{"formula": "α-quartz silica", "case": "fluorine–germanium complex (FO–GeSi), charge 0, spin 1/2, about C1 symmetry, nucleus: O with 1 Si at 1.62 Å and 1 Ge at 1.76 Å, 1.76 Å from the atom with the most spin, mean of 2 alike", "xc": "HSE", "isotropic ¹⁷O hyperfine coupling a [MHz]": -50.7, "axial ¹⁷O hyperfine coupling b (A∥ = a + 2b) [MHz]": -19.1, "quadrupole coupling eQVzz/h of ¹⁷O [MHz]": -5.56, "field-gradient asymmetry η": 0.62, "net spin on the atom (in its Voronoi cell) [electrons]": 0.107, "net s spin on the atom (in its PAW sphere) [electrons]": 0.006}
{"formula": "monoclinic HfO2", "sg": "P21/c", "case": "N on O's site next to N on O's site, charge +3, spin 1/2, on the O site with 3 Hf at a mean 2.08 Å and the O site with 3 Hf at a mean 2.08 Å, about C1 symmetry, nucleus: O with 4 Hf at 2.14 to 2.24 Å, 2.6 Å from the atom with the most spin", "xc": "DD-PBE0 on HSE06 geometries", "isotropic ¹⁷O hyperfine coupling a [MHz]": -2.85, "axial ¹⁷O hyperfine coupling b (A∥ = a + 2b) [MHz]": -1.44, "quadrupole coupling eQVzz/h of ¹⁷O [MHz]": -0.92, "net spin on the atom (in its Voronoi cell) [electrons]": 0.010}
{"formula": "monoclinic HZO", "sg": "Pc", "case": "carbon on the oxygen site (CO), polar orthorhombic phase, Hf and Zr in alternate (001) planes, charge -1, spin 1/2, on the O site with 2 Hf and 2 Zr at a mean 2.19 Å, about C1 symmetry, nucleus: O with 2 Zr at 2.13 to 2.25 Å and 2 Hf at 2.15 to 2.27 Å, 2.53 Å from the atom with the most spin", "xc": "PBEsol on HSE06 geometries", "remark": "this charge is never the stable one", "isotropic ¹⁷O hyperfine coupling a [MHz]": -27.4, "axial ¹⁷O hyperfine coupling b (A∥ = a + 2b) [MHz]": -11.4, "quadrupole coupling eQVzz/h of ¹⁷O [MHz]": -1.23, "net spin on the atom (in its Voronoi cell) [electrons]": 0.075}
{"formula": "β-gallium oxide", "sg": "C2/m", "case": "iron on the gallium site (FeGa), charge +1, spin 2, on the Ga site with 6 O at a mean 2.00 Å, about C1 symmetry, nucleus: O with 3 Ga at 1.90 to 2.18 Å and 1 Fe at 1.91 Å, 1.91 Å from the atom with the most spin", "xc": "PBEsol on HSE06 geometries", "remark": "the ground state is unsure", "isotropic ¹⁷O hyperfine coupling a [MHz]": -4.40, "axial ¹⁷O hyperfine coupling b (A∥ = a + 2b) [MHz]": 1.41, "quadrupole coupling eQVzz/h of ¹⁷O [MHz]": -3.13, "net spin on the atom (in its Voronoi cell) [electrons]": 0.016}
{"formula": "bixbyite In2O3", "sg": "Ia-3", "case": "Ca on In's site, charge 0, spin 1/2, on the In site with 6 O at a mean 2.18 Å, about C1 symmetry, nucleus: O with 4 In at 2.12 to 2.25 Å, 2.71 Å from the atom with the most spin", "xc": "DD-PBE0 on HSE06 geometries", "remark": "a lower, rearranged state exists", "isotropic ¹⁷O hyperfine coupling a [MHz]": -7.40, "axial ¹⁷O hyperfine coupling b (A∥ = a + 2b) [MHz]": -16.2, "quadrupole coupling eQVzz/h of ¹⁷O [MHz]": -2.61, "net spin on the atom (in its Voronoi cell) [electrons]": 0.091}
{"formula": "InGaZnO4", "sg": "P2/m", "case": "Co on Ga's site, Ga and Zn ordered in rows, charge 0, spin 2, about Cs symmetry, nucleus: O with 1 Ga at 1.88 Å, 2 Zn at 1.97 Å and 1 Co at 2.16 Å, 2.16 Å from the atom with the most spin", "xc": "DD-PBE0 on HSE06 geometries", "isotropic ¹⁷O hyperfine coupling a [MHz]": -9.45, "axial ¹⁷O hyperfine coupling b (A∥ = a + 2b) [MHz]": -3.92, "net spin on the atom (in its Voronoi cell) [electrons]": 0.075}
{"formula": "alpha-Al2O3", "sg": "R-3c", "case": "Cu on Al's site, charge +1, spin 1/2, about C1 symmetry, nucleus: O with 1 Cu at 1.89 Å and 3 Al at 1.90 to 2.03 Å, 1.89 Å from the atom with the most spin", "xc": "PBEsol on HSE06 geometries", "isotropic ¹⁷O hyperfine coupling a [MHz]": -2.42, "axial ¹⁷O hyperfine coupling b (A∥ = a + 2b) [MHz]": 1.56, "quadrupole coupling eQVzz/h of ¹⁷O [MHz]": -7.11, "net spin on the atom (in its Voronoi cell) [electrons]": -0.012}
{"formula": "baddeleyite (zirconia)", "case": "vacancy–hydrogen complex (V_O–H_i), charge -2, spin 1/2, on the O site with 4 Zr at a mean 2.21 Å, about C1 symmetry, nucleus: O with 3 Zr at 2.05 to 2.15 Å, 5.19 Å from the atom with the most spin", "xc": "DD-PBE0 on HSE06 geometries", "isotropic ¹⁷O hyperfine coupling a [MHz]": -7.69, "axial ¹⁷O hyperfine coupling b (A∥ = a + 2b) [MHz]": -1.00, "quadrupole coupling eQVzz/h of ¹⁷O [MHz]": -0.89, "net spin on the atom (in its Voronoi cell) [electrons]": 0.009}